crystal  space group  system  method  cubic anharmonic force as a percentage of the harmonic force at classical thermal displacements  percentage share of four-phonon interactions in the scattering of heat-conducting phonons  percentage of lattice thermal conductivity from wave-like tunnelling
Ca2BiMnO6 (calcium bismuth manganese oxide)  Cmc21  at 600 K  r2SCAN+U  23  20  41
Ce3MnGaS7 (cerium manganese gallium sulfide)  P63  at 600 K  DFT (r2SCAN)  26  9  28
Co2MnSe4 (cobalt manganese selenide)  C2/m  at 300 K  DFT (r2SCAN)  19  6  4
ErCu3Fe4O12  Im-3  at 300 K  r2SCAN+U  14  13  35
Y3O3S  R-3  at 300 K  DFT (r2SCAN)  14  3  2
BaPtTeO6  P312  at 600 K  DFT (r2SCAN)  19  11  6
Bi2MgF12 (bismuth magnesium fluoride)  P-1  at 300 K  r2SCAN+rVV10  19  14  18
Se2S  P21  at 300 K  r2SCAN+rVV10  19  19  4